crystal	symmetry	system	method	remark	result
gaseous SMe	-	-	PBE0-D3(BJ)	-	dipole moment 1.71 D; HOMO energy level -6.62 eV; calculated frontier orbital energy gap 2.85 eV; ZPE 93.4 kJ/mol; S°(298 K) 244 J/(mol K); strongest infrared absorption peak, harmonic wavenumber 578 cm-1
wurtzite AlN doped with 33.3% Lu on the cation sites	-	(0001) film, +1% biaxial strain, one Al32Lu16N48 SQS	r²SCAN+rVV10	not checked against measurements	longitudinal wave velocity along the c axis at constant electric displacement 6.57 km s⁻¹
Tc + Tc system (two neutral atoms in free space)	-	pair energy minus the sum of the isolated-atom energies, lowest state found	scalar-relativistic CCSD(T)	not checked against measurements	two-body interaction energy at 1.8 Å separation -2.392 eV; two-body interaction energy at 2 Å separation -2.551 eV
gaseous PbH4	-	name: lead tetrahydride	ωB97M-V without VV10//ωB97X-D3(BJ)	not checked against measurements	static isotropic electronic polarizability α_iso 7.20 Å^3
rutile GeO2	P42/mnm	Cr in an interstitial position	DD-RSH-CAM	this charge state isn't settled	Cr–O nearest-neighbour bond length for charge +3 1.84 Å; Cr–O nearest-neighbour bond length for charge +2 1.85 Å
gas-phase dissociative electron attachment e⁻ + SeCl(NEtMe) → SeCl + NEtMe⁻	-	-	B2GP-PLYP-D3(BJ)//ωB97X-D3(BJ)	not checked against measurements	thermochemical threshold at 0 K 1.78 eV
the reaction NH3* + O* → NH2* + OH* on Al-terminated θ-CuAl2(001)	-	-	harmonic transition-state theory on rev-vdW-DF2	this method missed its lab check on barriers	log10 of the site-normalized forward rate constant in s⁻¹ at unit coverages, 200 °C 2.7; log10 of the site-normalized forward rate constant in s⁻¹ at unit coverages, 300 °C 4.4; log10 of the site-normalized forward rate constant in s⁻¹ at unit coverages, 400 °C 5.6; lg(k_rev/s⁻¹) at 300 °C, site-normalised, unit coverages 7.4
hydrogen-free silicon oxycarbide glass with 9 atomic percent carbon (simulated as Si42C10O64)	-	one Cl2 molecule, lowest-energy site in one cell, centered 3.26 Å from the nearest atom of the pristine glass, shortest contact Cl–O 3.04 Å	PBE0-D3(BJ) on r²SCAN+rVV10 geometries	not checked against measurements; the glass is a bond-switching model; for the intact gas, which may also react with the glass	gas insertion energy E_ins (w.r.t. the free gas, negative for binding) -0.64 eV
orthorhombic NiSi	Pnma	S in an interstitial position	r2SCAN meta-GGA	not checked against measurements; a host atom left its site as it relaxed	relative formation energy of S (most stable site = 0) under extreme Ni-rich conditions, at which a native defect forms at no energy cost 3.54 eV; relative formation energy of S (most stable site = 0) under extreme Si-rich conditions, at which a native defect forms at no energy cost 1.91 eV; formation energy relative to the most stable S site, at the midpoint of the chemical potential range 2.48 eV
adsorbate-free Cu(111) surface	-	ordered monolayer of the thiol C11H24OS (R-SH → RS* + ½ H2, R = 11-hydroxyundecyl), grafting density 3.64 molecules/nm², 1 per simulation cell	optB88-vdW on rev-vdW-DF2 geometries	not checked against measurements; without the metal adatoms that real thiolates bind	average reaction energy per adsorbate (uncoated surface and gas as reference, negative = favourable) -2.46 eV
C substituting for Si at the (131) twin boundary in C54 TiSi2	-	1.37 solute atoms per nm², with a the shortest axis and c the longest	RPBE	not checked against measurements	energy of segregation from the same kind of site in bulk TiSi2 to the most stable site (negative if bound) -1.41 eV
vacant O site in amorphous In–Ga–Zn oxide (In:Ga:Zn = 2:1:3)	-	site-averaged, E_F at the CBM, relative to ½O2	HSE06 hybrid DFT	a learned potential made the glass; not checked against measurements; some of its traps are shallow in r2SCAN, and may ionise in a larger cell	formation energy at charge 0 3.41 eV
V_O near the Si4O5N2/Si(001) interface	-	4.7 Å into the amorphous Si4O5N2 from interface 1, total charge 0, reaction: among the atoms of Si-Si + H2O, a step that breaks O-H and forms Si-H	r2SCAN meta-GGA	one path at one site in one model; a more direct path may be much lower; may include a change elsewhere in the stack; not checked against measurements	barrier for the forward reaction 0.18 eV; activation energy of the reverse reaction 3.53 eV
CH3CH2OH(ads) on Ru(0001) with an initial EtCp coverage of 1.9 per nm²	-	periodic surface cell of 1.59 square nanometres	rev-vdW-DF2	this method missed its lab check on clean surfaces; the clean surface's cell may differ in width; it binds differently on the clean surface	change in E_ads with respect to the pristine surface (positive = less strongly bound) 0.18 eV
amorphous In-Ga-Zn oxide (In:Ga:Zn = 1:4:1)	-	O atom (neighbours Ga at 1.85 Å (which has 4 O), Zn at 1.89 Å (4 O), In at 2.05 Å (5 O); 3.82 Å from the defect) at an O vacancy (charge +2; the missing O was bonded to 1 In and 2 Ga; nearest metals Ga at 1.7 Å, Ga at 2.1 Å, In at 2.8 Å, Zn at 3.0 Å and Ga at 3.4 Å)	r2SCAN meta-GGA	not checked against measurements; a learned potential made the glass; without the cell's charged background, about 0.2 eV higher per unit of positive charge; with the core hole its sign may differ	initial-state O 1s core-level shift (CLS) from the mean O binding energy in the defect-free film -0.64 eV; ΔE_B(O 1s, initial state) with respect to the same site in the defect-free cell -0.99 eV
bare Si(001)-2×1 surface	-	neutral As atom on Si's site, 2.36 nm² simulation cell	r²SCAN+rVV10	-	average distance from the arsenic atom in the uppermost atomic layer to the host atoms bonded to it 2.43 Å; average As–host bond length for As in the second atomic layer 2.43 Å; mean length of the As atom's bonds to the host (in the third atomic layer (between the dimer rows)) 2.45 Å; mean length of the As atom's bonds to the host (in the third atomic layer (under a dimer row)) 2.41 Å; mean length of the As atom's bonds to the host (in the fourth atomic layer (between the dimer rows)) 2.45 Å; mean length of the As atom's bonds to the host (in the fourth atomic layer (under a dimer row)) 2.41 Å